DFT results

formula, system, functional, remark, principal component of A(¹⁷⁷Hf) with the smallest absolute value [MHz], intermediate-magnitude principal value of the ¹⁷⁷Hf hyperfine tensor [MHz], ¹⁷⁷Hf principal hyperfine coupling constant (largest in magnitude) [MHz]
ferroelectric orthorhombic hafnium dioxide, "Sc(Hf)–N(O), charge +3, spin 1/2, on the O site with 3 Hf at a mean 2.10 Å, about C1 symmetry, nucleus: Hf with 6 O at 2.04 to 2.23 Å and 1 N at 2.30 Å, 2.3 Å from the atom with the most spin", DFT-HSE06, the electron may be partly the host's own; the isotropic part lacks core polarization, -6.59, -8.70, -9.60